First-principles data

GGA-PBEsol predicts that ScBaLiAs2 (I-4m2, no. 119) (remark: without LO-TO splitting) has a highest zone-center phonon frequency of 403 cm⁻¹.

r²SCAN predicts that Ni2BaP2 (I4/mmm, no. 139) (remark: without LO-TO splitting) has a highest zone-center phonon frequency of 334 cm⁻¹.

PET-OMat-S (machine-learned potential) gives IrPtNiSi3 (R3m) (remark: without LO-TO splitting) a highest zone-center phonon frequency of 407 cm⁻¹.

PET-OMAD-S (machine-learned potential) gives Mg4IrAgSn2 (P-6m2) (remark: without LO-TO splitting) a highest zone-center phonon frequency of 297 cm⁻¹.